Simulation summary

1. Sr2BiNbO6 (space group R-3): MACE-MPA-0 (machine-learned potential) (remark: without LO-TO splitting) highest phonon wavenumber at q = 0 (without LO–TO splitting) 685 1/cm
2. NaLi2P (space group Fm-3m): GGA-PBEsol εs 15
3. kesterite-type Li2CuPS4: WC hole effective mass mh* harmonically averaged over directions 1.111 m_0, largest normal-mode wavenumber at the simulation cell's Brillouin-zone center 508.9 1/cm
4. Y2Pt3CuAl2 (space group P3m1): PET-OMat-S (machine-learned potential) Hill shear modulus 46.75 GPa, Hill-averaged Young's modulus 123.2 GPa, C11 193.9 GPa, C12 107.2 GPa, C13 66.17 GPa, C33 159.3 GPa
5. NbMoSiGe (space group Pmm2): HSE volume per atom 16 Å^3/atom
6. Cd2SnGeBr8 (space group P-1): HSE (remark: doubtful: it includes the strain energy of another functional's geometry) mixing energy relative to CdGeBr4 and CdSnBr4 in the C2/m structure 3.146 meV per atom
7. Rb3LuCl6 (space group R-3): MS1 volume per atom 36 Å^3/atom
8. NbAs2 (space group C2/m), +1.5% biaxial strain in the (001) plane: optPBE-vdW min. optical phonon freq. at Γ (imag. as negative) 124.0 1/cm